DFT results

compound & space group & case & theory & remark & result \\
\hline
orthorhombic La2Pd4GaAl3 & C222, No. 21 & neutral point defect H_i, 30 atoms/cell & OFR2 & - & DOS within ~0.4 eV of E_F 0.614 states/eV per atom \\
monoclinic NaHf2VF11 & C2/m, No. 12 & - & EV93 & - & largest local magnetic moment (spin contribution) 2.705 μ_B \\
In3GaSe3S & - & neutral point defect Se_S in a sheet, 32 atoms/cell & PBEsol & doubtful & ionization potential 6.0 eV \\
CaRuO3 & R-3c & (11-20) surface, 5.5 Å film & HSE12 & doubtful: the run may have ended in a false, metastable or unconverged electronic or spin state & magnetic moment 0.0 μB/atom \\
orthorhombic UPO4Cl(0 0 1) surface & Cmcm, No. 63 & film thickness 3.5 Å & PBEsol+U & doubtful: it includes the strain energy of another functional's geometry & surface formation energy 0.6 J/m² \\
Ti3PN & Cmcm & (110) surface, 9.1 Å film & PBEsol & - & surface formation energy 2.6 J/m² \\
monoclinic Nb5GaSb2 & C2/c, No. 15 & point defect Zn_Ga, site fraction 1/4 & PBEsol & - & DOS within ~0.4 eV of E_F 0.589 states/eV per atom \\
hexagonal CsSnSb & P63mc, No. 186 & point defect Si_Sb, site fraction 1/8 & PBE0 & - & net spin magnetisation per cell 1 μ_B; largest local magnetic moment (spin contribution) 0.128 μ_B \\
orthorhombic Sr3Bi2O & Cmcm, No. 63 & - & PBEsol & - & bulk modulus 37 GPa \\
trigonal HfTa3V8 & P3m1, No. 156 & - & HSE06 & - & ΔE_f -0.1 eV per atom \\
SrMg3La2 & P4/mmm & (110) surface, 11.3 Å film & MS1 & - & DOS within ~0.2 eV of E_F 1.041 states/eV per atom \\
Ti4Mo2Si5 & C2/c & As substituting for Si (next to 4 Mo, 2 Si and 4 Ti), 1 in 20 & r2SCAN & - & substitution energy E_sub 0.6 eV \\
orthorhombic Ba5RhAu2 & Pbam, No. 55 & - & PBEsol & - & DOS within ~0.4 eV of E_F 0.671 states/eV per atom \\
tetragonal Ti2PdCu2 & P4/nmm, No. 129 & - & HSEsol & - & DOS within ~0.2 eV of E_F 0.312 states/eV per atom \\
rhombohedral ZrTi6Ge4(0001) surface & R-3m, No. 166 & film thickness 14.0 Å & WC & - & DOS within ~0.2 eV of E_F 1.146 states/eV per atom \\
TiSnS2Se2 & Cm & neutral Sn vacancy (next to 4 S and 2 Se), 36-atom cell & HSE06 & - & DOS within ~0.4 eV of E_F 0.061 states/eV per atom \\